Simulation summary

When the saddle point for N migration into the Ru(0001) surface (the most weakly bound atom of an adsorbed layer of 10.5 N atoms/nm² (6 per cell), with the others left on the surface, between its most stable site up to 2.15 Å deep and that 2.15 to 4.3 Å deep) is calculated with rev-vdW-DF2, the z(N) − z(top atoms of clean surface) is -2.81 Å, the shortest N–Ru distance is 1.84 Å, the d(N–N) to the nearest other atom of the adlayer is 4.35 Å and the Bader net atomic charge Q(N) is -0.92 e.
When initially clean anatase TiO2(101) after substitution of 5.2 O atoms per nm², each by 2 Br (lateral cell area of 1.16 nm²) is calculated with HSE06//r2SCAN+rVV10 (remark: a rebuilt layer, which a real surface needn't reach), the energy of the highest occupied electronic state in the slab's upper half, with the vacuum level at zero is -7.98 eV and the lowest empty level of the top half of the slab, measured from vacuum is -5.74 eV.
We ran transition-state theory on rev-vdW-DF2//r2SCAN+rVV10 on the reaction Hf(NMe2)4 → C8H23HfN4* + H* (by C-H scission; Hf(NMe2)4 = tetrakis(dimethylamido)hafnium) at a full inhibitor layer of hexanethiol (bound by HexSH → C6H13S* + ½ H2; 6.1 per nm²), less one molecule per cell, on bare W(110) (1.48 nm² cell, gas at 10 Pa) (remark: not checked against measurements; from a constrained structure, not a true saddle; the inhibitors move aside, over an unknown barrier; the reference layer relaxed to a lower form; with estimated vibrations) and found that its Arrhenius activation energy of the surface reaction starting from the adsorbed state at 250 °C is 6.10 eV, its lg(k/s⁻¹) for the reaction starting from the adsorbed state, 250 °C is -50.2 and its log10 of the reaction probability per surface collision at 250 °C is -63.9.
When the V_Ta–Mg_Ta complex in θ-tantalum nitride in #187 (in the lowest-lying minimum on its diffusion path) is calculated with RPBE (remark: not checked against measurements), the trace of the relaxation volume tensor is -3.7 Å^3, the local moment of the impurity atom is 0.0 Bohr magnetons and the change in total magnetic moment due to the defect is 0.0 Bohr magnetons.
We ran RPBE on rescaled r2SCAN geometries on an isolated 0.64 nm thick (110) slab of IrAl in #221 (3-atomic-layer-thick film) and found that its N(E_F) is 0.575 states/(eV atom).
When P solute atom at an N lattice site near the I2 SF on (0001) of InN (indium nitride) in #186 (in the q = 0 charge state) is calculated with HSE06 on r2SCAN geometries (remark: not checked against measurements), the segregation energy at the site closest to the fault plane (negative = bound) is -0.136 eV.
We ran transition-state theory on rev-vdW-DF2//r2SCAN+rVV10 on the reaction O-H* + Si(nPr)Cl3 → O-Si(nPr)Cl2* + HCl (Si(nPr)Cl3 = trichloro(propyl)silane) on non-crystalline SiO2 with 4.1 surface OH groups per square nanometer (A = 1.45 nm², P = 10 Pa) (remark: this method missed its lab check on sticking probabilities; one patch of a glass that a learned potential made; the slab has a lower form) and found that its Arrhenius activation energy of the surface reaction starting from the adsorbed state at 250 °C is 1.29 eV, its lg(k/s⁻¹) for the reaction starting from the adsorbed state, 250 °C is -1.0, its common logarithm of the rate coefficient for the reverse process (per second) at 250 °C is -2.8 and its log10 of the reaction probability per surface collision at 250 °C is -12.2.
We ran r2SCAN+rVV10 on the reaction GeH3SiH3(g) → GeH2SiH3* + H* (dissociative adsorption) at two neighbouring rebonded atoms at a step's foot (bare Si and bare Si) on stepped silicon (001)-(2×1) surface, rebonded SB edge structure, all other surface sites capped by H (4.73 nm² slab cell) (remark: not checked against measurements) and found that its energy of adsorption before reaction, with negative values for bound states is -0.45 eV and its overall reaction energy, from the separated reactants to the product is -2.73 eV.
When the 180° ferroelectric domain wall parallel to (100) in the polar orthorhombic (Pca2_1) phase of ZrO2 (tetragonal pattern retained, half-cell shift of the polar layers, ε_a = -1.5% and ε_b = 0% normal to the polar axis) is calculated with GGA-PBEsol (remark: not checked against measurements), the domain-wall energy is 339.5 mJ/m² and the cross-wall polarization change (O staying in its cation tetrahedron) is 113.1 μC/cm2.
When TiCl4 on hydroxylated wurtzite-phase ZnO(0001) carrying 5.6 μ-OH groups per nm² (associative (non-dissociative) adsorption at 0.92 nm⁻²) is calculated with r2SCAN+rVV10 (remark: not checked against measurements; the slab has an unscreened polarization field; a bond of the surface opens), the adsorption energy, negative when adsorption is favourable is -3.79 eV.
When an O atom (neighbours Ga at 1.84 Å (which has 4 O), Ga at 1.85 Å (4 O), In at 2.15 Å (6 O)) in amorphous InGaZnO4 (cooled at 3 K/ps) (defect-free, quenched sample 2, 1 eV broadening, energy scale calibrated to ZnO's measured peak) is calculated with r2SCAN with half a core hole (remark: such values missed their lab check; a learned potential made the glass), the O K-edge XANES onset energy at σ = 0.25 Mb is 532.44 eV, the spectral centroid E_c of the oxygen K-edge absorption in the range 528 to 548 eV is 539.28 eV, the O K-edge XAS peak position (1st of 3 peaks) is 536.8 eV, the energy of the 2nd of 3 maxima in the oxygen K-edge X-ray absorption spectrum is 539.2 eV and the energy of the 3rd of 3 absorption maxima at the oxygen K edge is 546.8 eV.
When the O_i–C_i complex in 4H-silicon carbide (ground-state configuration in each charge state) is calculated with HSE (remark: not checked against measurements), the (0/+1) defect level above the top of the valence band is 1.96 eV, the pressure coefficient of the (+1/0) charge transition level with respect to the valence band edge is -4 meV/GPa and the pressure derivative of the (+1/0) level depth below the conduction-band minimum is 6 meV/GPa.